DFT results

single molybdenum adatom on molybdenum (110) with gallium on a quarter of the top-layer lattice sites by PBEsol (remark: the same calculation in r2SCAN+rVV10 missed its lab check on metal adatoms; the added element's arrangement is assumed) → E_ads (vs. isolated atom, negative = bound) -5.553 eV
single Mo adatom on the Ta(110) surface alloy with 25 at.% Bi in the outermost layer by r2SCAN+rVV10 (remark: this method missed its lab check on metal adatoms; the adatom is metastable, as it's lower once it enters or rearranges the surface; the adatom is partly embedded, or the surface buckles under it; the added element's arrangement is assumed) → E_ads (vs. isolated atom, negative = bound) -4.098 eV